| Compound | Space group | Theory | Computed Kohn–Sham gap change on transformation to the zincblende phase [eV] | (V_ZB − V_initial)/V_initial [%] |
|---|---|---|---|---|
| rock-salt SrPo | - | the relaxation of a second structure type (r²SCAN) | 0.53 | 37.0 |
| CaPo | Fm-3m | the relaxation of a second structure type (r²SCAN+rVV10) | 0.98 | 36.3 |
| rock-salt NaF | - | the relaxation of a second structure type (r²SCAN) | -1.02 | 33.8 |